First-principles data

Within r2SCAN+rVV10, GaSnBi2 in P4/mmm, tetragonal is found to have a mean atomic volume of 27.6 Å³/atom.
Within r2SCAN+rVV10, the 155Gd Mössbauer resonance in GdUTe6 in Amm2, orthorhombic is found to have an isomer shift δ at the Gd site referred to a source embedded in SmPd3 of 0.66 mm/s.
Ba5SrPd4 in C2/m, monoclinic was studied in DFT-r2SCAN, where its E_f equals -0.46 eV per atom.
Ba11Ir4O24 in I41/a, tetragonal was studied in DFT-r2SCAN, where its net magnetic moment μ equals 0.00 μ_B/atom.
Sc6CoGa2 in P-62m, hexagonal was studied in DFT-r2SCAN, where its ε2 at 0.5 eV excluding the intraband (Drude) term equals 44, its ε2 at 0.75 eV excluding the intraband (Drude) term equals 27, its ε2 at 1 eV excluding the intraband (Drude) term equals 26, its ε2 at 1.25 eV excluding the intraband (Drude) term equals 25, its ε2 at 1.5 eV excluding the intraband (Drude) term equals 20 and its ε2 at 2 eV excluding the intraband (Drude) term equals 16.
barium orthothiophosphate in P21/c, monoclinic was studied in r2SCAN+rVV10, where its average electron effective mass equals 0.61 m0.
Within DFT-r2SCAN, YFeNi4 in P-6m2, hexagonal is found to have a NN Ni–Ni separation of 2.40 Å, a Fe–Ni nearest-neighbor distance of 2.41 Å and an Y–Fe nearest-neighbor distance of 2.85 Å.
LiGaAs2O7 in C2, monoclinic was studied in DFT-r2SCAN, where its m*h,b equals 2.3 m0, its hole effective mass at 9° from the c* axis equals 4.0 m0 and its valence-band hole effective mass at an angle of 9° to a equals 12 m0.
Within DFT-r2SCAN, Mg5In5Ga2 in C2/m, monoclinic is found to have a volume-normalised absorption cross-section of a small spherical particle in water over 400–700 nm of 4.8 μm²/μm³ and a volume-normalised absorption cross-section of a small spherical particle in water over 700–1350 nm of 1.3 μm²/μm³.
TlAgFe2Cl8 in R-3, rhombohedral was studied in r2SCAN+U+rVV10, where its E_f equals -1.01 eV per atom.
Within r2SCAN+U+rVV10, BaMnSn2F8 in P-1 is found to have an abs(CQ) for Mn of 62.6 MHz, a highest-frequency Mn NQR line of 18.6 MHz, a Vzz at the Sn nucleus of -18.9 ×10²¹ V/m² and a quadrupole asymmetry parameter for tin of 0.08.
Within r2SCAN+rVV10, Zr4TiTe8 in C2/m is found to have a mean atomic volume of 28.2 Å³/atom.
Within DFT-r2SCAN, YRuRhGa2 in I-4m2, tetragonal is found to have a Vzz at the Rh nucleus of 8.12 ×10²¹ V/m², a quadrupole asymmetry parameter for rhodium of 0.00, a Vzz at the Ga nucleus of 4.07 ×10²¹ V/m², a quadrupole asymmetry parameter for gallium of 0.74, an abs(CQ) for Ga of 16.8 MHz and a highest-frequency Ga NQR line of 9.16 MHz.
BaEuCu2Se2F2 in P4mm was studied in r2SCAN shifted to the HSE06 gap, where its calculated blueshift of the absorption onset from the bandgap equals 0.25 eV, its direct absorption edge (α = 10 μm⁻¹) equals 3.16 eV, its coefficient of direct absorption for 589 nm light equals 0.00 per μm and its theoretical maximum power conversion efficiency of a 0.5 μm thick solar cell from direct absorption equals 12.8 %.
Within r2SCAN+rVV10, beta-vanadia is found to have an elastic modulus c44 of 32.7 GPa, an elastic modulus c55 of 35.3 GPa, an elastic modulus c66 of 74.9 GPa, an elastic modulus c15 of 3.7 GPa, an elastic modulus c25 of -1.0 GPa and an elastic modulus c35 of -5.2 GPa.
K2BaCeS4 in Imma, orthorhombic was studied in r2SCAN+rVV10, where its DOS-weighted average of E − E_VBM over occupied Ce 4f states equals -0.69 eV, its S 3p electron count per atom (filled states) equals 5.0 and its DOS-weighted average of E − E_VBM over occupied S 3p states equals -1.13 eV.